Computed values

compound  case  theory  remark  result
elementary step CH3CHCH* + * → CH3CCH* + H* on Ni2Al3(10-11) with Al termination  -  harmonic transition-state theory on rev-vdW-DF2  this method missed its lab check on barriers  log10 kf(200 °C) in s⁻¹ 8.6; log10 kf(300 °C) in s⁻¹ 9.4; log10 kf(400 °C) in s⁻¹ 9.9; log10 of the reverse rate coefficient in s⁻¹ per surface site at 300 °C, for unit coverages of the reacting species 5.3
the reaction Ru(hfac)2(CO)2* + O* → Ru(hfac)2(CO)* + CO2* on Ru(0001)  hfac: hexafluoroacetylacetonate  harmonic transition-state theory on optB88-vdW//rev-vdW-DF2  the same calculation in rev-vdW-DF2 missed its lab check on barriers; a lower path, on which other bonds change too, may exist  log10(kf/s⁻¹) at 200 °C, per site at unit coverages -8.1; log10(kf/s⁻¹) at 300 °C, per site at unit coverages -4.4; log10(kf/s⁻¹) at 400 °C, per site at unit coverages -1.8; log10 of the reverse rate coefficient in s⁻¹ per surface site at 300 °C, for unit coverages of the reacting species -4.5
the reaction CH3CH(CH3)OH* → CH3CH(CH2)OH* + H* on Rh(111) precovered with 1.9 (EtCp) per nm²  1.57 nm² cell  harmonic transition-state theory on rev-vdW-DF2  this method missed its lab check on clean surfaces' barriers; may be too fast, as any rise to the separated fragments isn't counted  log10 kf(200 °C) in s⁻¹ 5.6; log10 kf(300 °C) in s⁻¹ 6.8; log10 kf(400 °C) in s⁻¹ 7.6
reaction ZrI4* + AlI3* → AlI4* + ZrI3* on D0₂₃-structured ZrAl3(110) with Al termination  -  harmonic transition-state theory on RPBE//rev-vdW-DF2  the path's real top is probably higher; only an estimate, as no saddle converged; further bonds break past the saddle  log10(kf/s⁻¹) at 200 °C, per site at unit coverages 1.9; log10(kf/s⁻¹) at 300 °C, per site at unit coverages 3.8; log10(kf/s⁻¹) at 400 °C, per site at unit coverages 5.1; log10 of the reverse rate coefficient in s⁻¹ per surface site at 300 °C, for unit coverages of the reacting species 12.0
decomposition of surface-bound CH3CH(CH3)OH to surface-bound CH3C(CH3)OH and H on Mo(110) with 8.0 coadsorbed Cl atoms per nm²  1.12 nm² surface supercell  harmonic transition-state theory on rev-vdW-DF2  this method missed its lab check on clean surfaces' barriers; the layer rearranges into a higher form than its reference, and a lower one may exist; the barrier may be too low, as DFT didn't follow the whole path; may be too fast, as any rise to the separated fragments isn't counted  log10 kf(200 °C) in s⁻¹ -0.2; log10 kf(300 °C) in s⁻¹ 2.2; log10 kf(400 °C) in s⁻¹ 3.9; log10 of the reactive sticking coefficient at 300 °C, neglecting site blocking by the layer -12.0
reaction IrCp(CO)2* → Ir(cyclo[CCHCHCHCH])(CO)2* + H* on Ir(111)  -  harmonic transition-state theory on RPBE//rev-vdW-DF2  an adsorbate's ring lies on the surface, and has nearly left its metal  log10 kf(200 °C) in s⁻¹ 7.2; log10 kf(300 °C) in s⁻¹ 8.3; log10 kf(400 °C) in s⁻¹ 9.1; log10 of the reverse rate coefficient in s⁻¹ per surface site at 300 °C, for unit coverages of the reacting species 4.1
MoBr4* → MoBr3* + Br* on the Si-terminated Mo3Si(110) surface with 7.4 CH3/nm² preadsorbed  1.35 nm² surface supercell  harmonic transition-state theory on optB88-vdW//rev-vdW-DF2  the same calculation in rev-vdW-DF2 missed its lab check on clean surfaces' barriers; the layer has a lower arrangement that the search missed; the barrier may be far too high, as the top wasn't joined to the reactant; no saddle, as the path falls straight to the products; may be too fast, as any rise to the separated fragments isn't counted  log10 kf(200 °C) in s⁻¹ -1.8; log10 kf(300 °C) in s⁻¹ 0.1; log10 kf(400 °C) in s⁻¹ 1.4
the reaction HCO* → CH* + O* on Si-terminated Mo5Si3(110)  -  harmonic transition-state theory on optB88-vdW//rev-vdW-DF2  the same calculation in rev-vdW-DF2 missed its lab check on barriers  log10 kf(200 °C) in s⁻¹ 6.6; log10 kf(300 °C) in s⁻¹ 7.8; log10 kf(400 °C) in s⁻¹ 8.6; log10 of the reverse rate coefficient in s⁻¹ per surface site at 300 °C, for unit coverages of the reacting species -5.2
the reaction Ni(acac)* → Ni(CH3C(O)CHC(CH2)O)* + H* on Al-terminated NiAl(100)  acac: acetylacetonate  harmonic transition-state theory on rev-vdW-DF2  this method missed its lab check on barriers  log10 kf(200 °C) in s⁻¹ 5.7; log10 kf(300 °C) in s⁻¹ 6.8; log10 kf(400 °C) in s⁻¹ 7.6; log10 of the reverse rate coefficient in s⁻¹ per surface site at 300 °C, for unit coverages of the reacting species -1.3
reaction H2* + Cl* → HCl* + H* on Si-terminated C54-TiSi2(111) precovered with 10.3 Cl per nm²  1.36 nm² surface supercell  harmonic transition-state theory on RPBE//rev-vdW-DF2  the surface itself rearranges; the layer rearranges into a lower form than its reference; an adsorbed state may be short-lived; the layer has a lower arrangement that the search missed; the barrier may be far too high, as the path may not begin at the reactant's lowest pose; may include a further rebuilding of the surface; a lower path, on which other bonds change too, may exist  log10(kf/s⁻¹) at 200 °C, per site at unit coverages -9.1; log10(kf/s⁻¹) at 300 °C, per site at unit coverages -5.9; log10(kf/s⁻¹) at 400 °C, per site at unit coverages -3.6; log10 of the reverse rate coefficient in s⁻¹ per surface site at 300 °C, for unit coverages of the reacting species -5.6
reaction AlCl3* → AlCl2* + Cl* on Al-terminated γ-TiAl(110) precovered with 4.4 N(CH3)2 per nm²  1.37 nm² surface supercell  harmonic transition-state theory on RPBE//rev-vdW-DF2  the surface itself rearranges; the layer rearranges into a higher form than its reference, and a lower one may exist; the saddle has no imaginary mode on a rigid slab; may be too fast, as any rise to the separated fragments isn't counted; the reactant is unbound in this method, so this means little  log10 kf(200 °C) in s⁻¹ 5.8; log10 kf(300 °C) in s⁻¹ 6.9; log10 kf(400 °C) in s⁻¹ 7.7
elementary step SiHF3* → SiHF2* + F* at the Co/Si-terminated (110) surface of CoSi2  -  harmonic transition-state theory on RPBE//rev-vdW-DF2  it probably has a faster way to split  log10 kf(200 °C) in s⁻¹ -1.9; log10 kf(300 °C) in s⁻¹ 0.4; log10 kf(400 °C) in s⁻¹ 2.1; log10 of the reverse rate coefficient in s⁻¹ per surface site at 300 °C, for unit coverages of the reacting species 0.5; log10 of the reactive sticking coefficient at 300 °C -15.6
reaction Hf(MeCp)(NH3)* → Hf(MeCp)(NH2)* + H* on Hf/N-terminated HfN(100)  -  harmonic transition-state theory on r2SCAN+rVV10//rev-vdW-DF2  the same calculation in rev-vdW-DF2 missed its lab check on barriers; the barrier may be too low, as DFT didn't follow the whole path  log10 kf(200 °C) in s⁻¹ 11.5; log10 kf(300 °C) in s⁻¹ 11.6; log10 kf(400 °C) in s⁻¹ 11.6; log10 of the reverse rate coefficient in s⁻¹ per surface site at 300 °C, for unit coverages of the reacting species -8.9
H elimination from adsorbed SiH4 to adsorbed SiH3 on Si-terminated PtSi(011) (lattice axes b < a < c) carrying 17.7 Pt/nm²  1.58 nm² surface supercell  harmonic transition-state theory on r2SCAN+rVV10//rev-vdW-DF2  the same calculation in rev-vdW-DF2 missed its lab check on clean surfaces' barriers; an adsorbed state may be short-lived; it may split as it lands; the saddle has no imaginary mode on a rigid slab  log10 kf(200 °C) in s⁻¹ 11.4; log10 kf(300 °C) in s⁻¹ 11.5; log10 kf(400 °C) in s⁻¹ 11.5
reaction AlH3(N(CH3)3)* → AlH3* + N(CH3)3* on Al-terminated Al3Ti(110) precovered with 3.6 CH3CH(CH3)O per nm²  1.4 nm² surface supercell  harmonic transition-state theory on r2SCAN+rVV10//rev-vdW-DF2  the same calculation in rev-vdW-DF2 missed its lab check on clean surfaces' barriers; the layer rearranges into a higher form than its reference, and a lower one may exist; the barrier may be far too high, as the top wasn't joined to the reactant; no saddle, as the path falls straight to the products; may be too fast, as any rise to the separated fragments isn't counted  log10 kf(200 °C) in s⁻¹ 5.8; log10 kf(300 °C) in s⁻¹ 7.1; log10 kf(400 °C) in s⁻¹ 7.9; log10 of the reactive sticking coefficient at 300 °C, neglecting site blocking by the layer -3.2
HCl* dissociation to Cl* + H* on Cl-precovered (5.6 nm⁻²) Al-terminated RuAl(100)  1.07 nm² surface supercell  harmonic transition-state theory on r2SCAN+rVV10//rev-vdW-DF2  the same calculation in rev-vdW-DF2 missed its lab check on clean surfaces' barriers; an adsorbed state may be short-lived; the search may have missed a lower arrangement of the layer  log10 kf(200 °C) in s⁻¹ 9.1; log10 kf(300 °C) in s⁻¹ 9.9; log10 kf(400 °C) in s⁻¹ 10.4
cleavage of H from cyclo[CH2CH2CH2CH2CH2CH2CH2CH2]*, yielding cyclo[CH2CH2CH2CH2CH2CH2CH2CH]* and H*, on the (101) facet of Al/Cu-terminated θ-CuAl2  -  harmonic transition-state theory on optB88-vdW//rev-vdW-DF2  the same calculation in rev-vdW-DF2 missed its lab check on barriers  log10 kf(200 °C) in s⁻¹ -3.2; log10 kf(300 °C) in s⁻¹ -0.5; log10 kf(400 °C) in s⁻¹ 1.4; log10 of the reverse rate coefficient in s⁻¹ per surface site at 300 °C, for unit coverages of the reacting species 1.1; log10 of the reactive sticking coefficient at 300 °C -11.6
reaction Ni(CH2CHCH2)(Cp)* → Ni(CH2CHCH2)* + (Cp)* on Ni/Si-terminated NiSi(111) precovered with 7.8 Ni per nm²  1.16 nm² surface supercell  harmonic transition-state theory on r2SCAN+rVV10//rev-vdW-DF2  the same calculation in rev-vdW-DF2 missed its lab check on clean surfaces' barriers; an adsorbed state may be short-lived; only an estimate, as no saddle converged; may be too fast, as any rise to the separated fragments isn't counted  log10 kf(200 °C) in s⁻¹ 11.7; log10 kf(300 °C) in s⁻¹ 11.9; log10 kf(400 °C) in s⁻¹ 12.1
SiH2I* → SiH2* + I* on the Sc/Si-terminated ScSi(010) surface (lattice constants c < a < b)  -  harmonic transition-state theory on optB88-vdW//rev-vdW-DF2  the same calculation in rev-vdW-DF2 missed its lab check on barriers; a bond is so stretched that an adsorbate may be little more than its pieces  log10 kf(200 °C) in s⁻¹ 11.7; log10 kf(300 °C) in s⁻¹ 11.9; log10 kf(400 °C) in s⁻¹ 12.1
elementary step SiI3CH3* → SiI2CH3* + I* at the Si/Ti-terminated (0001) surface of Ti5Si3  -  harmonic transition-state theory on RPBE//rev-vdW-DF2  the program warned about an electronic state; it probably has a faster way to split; DFT didn't follow the whole path  log10 kf(200 °C) in s⁻¹ 10.3; log10 kf(300 °C) in s⁻¹ 10.7; log10 kf(400 °C) in s⁻¹ 11.0; log10 of the reverse rate coefficient in s⁻¹ per surface site at 300 °C, for unit coverages of the reacting species -15.0; log10 of the reactive sticking coefficient at 300 °C -4.0
bond scission step SiH2Cl2* → SiHCl2* + H* on the Co/Si-terminated (100) facet of CoSi at an initial coverage of 8.5 Cl* per nm²  1.17 nm² surface supercell  harmonic transition-state theory on r2SCAN+rVV10//rev-vdW-DF2  the same calculation in rev-vdW-DF2 missed its lab check on clean surfaces' barriers; the surface itself rearranges; it may split as it lands; the energy of spin polarization is rev-vdW-DF2's; getting through the layer probably has a higher barrier; the slab's lower magnetic state isn't used  log10 kf(200 °C) in s⁻¹ 3.1; log10 kf(300 °C) in s⁻¹ 4.6; log10 kf(400 °C) in s⁻¹ 5.6
reaction Ti(CH3)2(Cp)* → Ti(CH3)(Cp)* + CH3* on Si-terminated TiSi(210) (axes b < c < a)  -  harmonic transition-state theory on r2SCAN+rVV10//rev-vdW-DF2  the same calculation in rev-vdW-DF2 missed its lab check on barriers  log10 kf(200 °C) in s⁻¹ 6.6; log10 kf(300 °C) in s⁻¹ 7.7; log10 kf(400 °C) in s⁻¹ 8.5; log10 of the reverse rate coefficient in s⁻¹ per surface site at 300 °C, for unit coverages of the reacting species 5.8